We ran DFT-HSE06 on MgCdPbHgSe4 in I-4, tetragonal and found that its average volume per atom is 30.9 Å3/atom.

When a 2D slab of α-ZrI2 (4 layers) is calculated with HSE06+D3, the theoretical Eg is 0.69 eV. Measurements on bulk ZrI2 (α (β-MoTe2 type), P21/m) find a band gap of 0.1 eV (approximate, electrical).

We ran DFT (LDA) on the Ga2NAs(11-20) surface in R3m, rhombohedral (5.4 Å film) and found that its E_vac − E_CBM is 4.85 eV.

We ran SG4 on Pt at the Rh position in L21 Rh2CuSn (1 in 16) and found that its near-Fermi-level density of states (DOS, window half-width ≈ 0.4 eV) is 0.425 states/eV per atom.

We ran HISS on CrNi7 in P-6m2, hexagonal (remark: doubtful: the run may have ended in a false, metastable or unconverged electronic or spin state) and found that its near-Fermi-level density of states (DOS, window half-width ≈ 0.4 eV) is 0.294 states/eV per atom, its spin polarization near the Fermi level is -0.93 % and its maximum spin magnetic moment on a single atom is 3.469 μB.

When a neutral C vacancy (site 2 of 2) in Y8C4Bi in C2/m (26-atom cell) is calculated with vdW-DF, the near-Fermi-level density of states (DOS, window half-width ≈ 0.4 eV) is 0.842 states/eV per atom.

We ran DFT-PBEsol on the Pb3CdSeTe3(010) surface in Cm, monoclinic (11.0 Å film) and found that its E_vac − E_CBM is 4.14 eV.

When TaAg2Pt2 in Cm, monoclinic is calculated with r2SCAN+SOC, the formation energy is -0.24 eV per atom.

We ran r2SCAN+D3(BJ) on CuO2F2 in C2/m, monoclinic (remark: doubtful) and found that its lattice parameter a is 6.073 Å and its c-axis lattice parameter is 7.677 Å.

When a neutral S interstitial in Pt2SSe3 in P3m1 (24-atom cell) is calculated with r2SCAN+D3(BJ) (remark: doubtful: the average over energy may be far from the value at the Fermi level itself, and can even change the other way), the near-Fermi-level density of states (DOS, window half-width ≈ 0.4 eV) is 0.166 states/eV per atom.

We ran r2SCAN+D3(BJ) on Ga substituting for Hf in 1T-HfSe2 in P-3m1 (25% Ga) and found that its lattice parameter a is 3.724 Å, its c-axis lattice parameter is 6.061 Å, its average distance from the dopant site to its 6 nearest neighbors is 2.618 Å and its change in average atomic volume is -3.141 %.

When a neutral vacant O site (next to 1 Ru and 1 Ta) in Ba2TaRuO6 in P4/mmm, tetragonal (30-atom cell) is calculated with DFT-r2SCAN, the near-Fermi-level density of states (DOS, window half-width ≈ 0.4 eV) is 0.134 states/eV per atom, the spin polarization near the Fermi level is 54.76 %, the net magnetic moment of the simulation cell (spin only) is 1 μB and the maximum spin magnetic moment on a single atom is 1.108 μB.

We ran DFT-r2SCAN on Te at the S position (4-fold site) in RuCo8S8 in I4/mmm, tetragonal (1 in 16) and found that its lattice parameter a is 6.976 Å, its c-axis lattice parameter is 9.882 Å, its average distance from the dopant site to its 4 nearest neighbors is 2.356 Å and its change in average atomic volume is 2.702 %.

When the Fe2Co3Ge(10-10) surface in P-3m1, trigonal (6.9 Å film) is calculated with DFT-r2SCAN, the near-Fermi-level density of states (DOS, window half-width ≈ 0.2 eV) is 0.395 states/eV per atom, the spin polarization near the Fermi level is -16.05 % and the maximum spin magnetic moment on a single atom is 3.251 μB.

When neutral W on the Se site (site 2 of 2) in NbW3S4Se4 in P-6m2, hexagonal (36-atom cell, from the pure elements) is calculated with SevenNet-l3i5 (machine-learned potential) (remark: doubtful: it includes the strain energy of another functional's geometry), the formation enthalpy is 3.96 eV.

When the ordered Hg0.5Zn0.5S(010) surface in Pna2_1, orthorhombic (7.9 Å film) is calculated with DFT-r2SCAN, the theoretical Eg is 1.99 eV.

When the Rh5Zn4Si(101) surface in P4/mmm, tetragonal (11.6 Å film) is calculated with r2SCAN+D3(BJ), the vacuum work function is 4.11 eV.

When Zr at the Nb position (site 2 of 5) in TiNb5Al2C4 in P3m1, trigonal (1 in 20) is calculated with DFT-HSE06 (remark: doubtful: the cell isn't fully relaxed), the near-Fermi-level density of states (DOS, window half-width ≈ 0.4 eV) is 0.261 states/eV per atom.

We ran DFT-PBEsol on the (100) surface of Au6Ag2Zn3 in C2/m (13.9 Å film) and found that its surface formation energy is 1.20 J/m^2.

When O at the F position (2-fold site) in PdAgF4 in C2/c, monoclinic (1 in 16) is calculated with OFR2 (remark: doubtful: it includes the strain energy of another functional's geometry), the energy of substitution is 1.06 eV.

We ran PET-MAD-S 1.6 (machine-learned potential) on InGa4NAs4 in R3m, rhombohedral and found that its G_VRH is 41.79 GPa, its Young's modulus (Voigt–Reuss–Hill average) is 105.0 GPa, its elastic tensor component C11 is 136.4 GPa, its elastic tensor component C12 is 42.21 GPa, its elastic tensor component C13 is 35.18 GPa and its elastic tensor component C33 is 149.8 GPa.

We ran DFT-PBEsol on CaPb2SnTe2S2 in P2/m, monoclinic and found that its G_VRH is 27.23 GPa, its Young's modulus (Voigt–Reuss–Hill average) is 69.23 GPa, its highest Γ-point phonon frequency of the simulation cell is 222.8 cm^-1, its Poisson's ratio (Hill) is 0.271, its longitudinal wave velocity of the polycrystalline aggregate is 3.671 km s⁻¹ and its shear sound speed (polycrystalline) is 2.058 km s⁻¹.

When the Zr2AuC(001) surface in Cmcm, orthorhombic (4.7 Å film) is calculated with DFT-PBEsol, the theoretical Eg is 0.00 eV.

When the CdInSbSe(11-20) surface in R3m, rhombohedral (9.0 Å film) is calculated with DFT-r2SCAN, the E_vac − E_CBM is 3.86 eV.